formula; system; method; remark; result
elementary step H2O* → OH* + H* on Br-covered Mo(321) with 7.2 preadsorbed Br atoms per nm²; in-plane cell area 1.11 nm²; r2SCAN+rVV10//rev-vdW-DF2; the same calculation in rev-vdW-DF2 missed its lab check on clean surfaces' barriers; "forward barrier E_a,fwd, referenced to the adsorbed reactant 0.57 eV; reverse activation barrier from the separately adsorbed products 1.97 eV; TS energy shift, covered minus clean surface, gas-referenced 0.32 eV"
reaction Ir(MeCp)(chd)* → Ir(cyclo[C(CH2)CHCHCHCH])(chd)* + H* on Ir(211) precovered with 7.7 NH per nm²; 1.82 nm² cell, chd: 1,3-cyclohexadiene; optB88-vdW//rev-vdW-DF2; "the same calculation in rev-vdW-DF2 missed its lab check on clean surfaces' barriers; an adsorbate's ring lies on the surface, and has nearly left its metal"; forward barrier E_a,fwd, referenced to the adsorbed reactant 1.06 eV